Compound & System & Functional & Remark & Result \\
\hline
a-In-Zn-O (cation ratio In:Zn = 5:1) & O atom (bonded to 2 In and 1 Zn; 3.86 Å from the defect) at interstitial H (charge -1; as a hydroxyl; nearest metals In at 2.4 Å, In at 2.7 Å, In at 2.8 Å, In at 2.8 Å and Zn at 3.2 Å) & HSE06 on r2SCAN geometries & such values missed their lab check; a learned potential made the glass; it may ionize in a larger cell; metals trap two of the electrons, and in HSE06 such forms are almost never as stable as charge +1; includes a lasting rearrangement of the glass & ¹⁷O quadrupole coupling C_Q (eQV_zz/h) 2.49 MHz \\
amorphous In-Ga-Zn oxide (In:Ga:Zn = 1:1:2) & O atom (bonded to 1 In, 1 Ga and 2 Zn; 2.99 Å from the defect) at an O vacancy holding one H (charge -1; as H on metal; the missing O was bonded to 2 In and 2 Zn; nearest metals Zn at 1.9 Å, In at 2.1 Å, Zn at 2.7 Å, In at 3.0 Å and Ga at 3.2 Å) & HSE06 on r2SCAN geometries & such values missed their lab check; a learned potential made the glass; metals trap two of the electrons, and in HSE06 such forms are almost never as stable as charge +1 & ¹⁷O quadrupole coupling C_Q (eQV_zz/h) 2.19 MHz \\
amorphous oxide with a metal composition of In:Ga:Zn = 2:1:3 & O atom (bonded to 2 In and 1 Ga; 3.54 Å from the defect) at an O vacancy (charge 0; the missing O was bonded to 3 In and 1 Zn; nearest metals In at 1.7 Å, Zn at 1.9 Å, In at 2.5 Å, In at 2.6 Å and In at 3.2 Å) & DFT (r2SCAN) & such values missed their lab check; a learned potential made the glass; includes a lasting rearrangement of the glass & ¹⁷O quadrupole coupling C_Q (eQV_zz/h) 5.06 MHz; quadrupolar asymmetry 0.63 \\
amorphous oxide with a metal composition of In:Ga:Zn = 1:4:1 & O atom (bonded to 1 In and 3 Ga at 1.86 to 2.55 Å), pristine, quenched model 5 & LAK on r2SCAN geometries & such values missed their lab check; a learned potential made the glass & ¹⁷O quadrupole coupling C_Q (eQV_zz/h) 3.69 MHz \\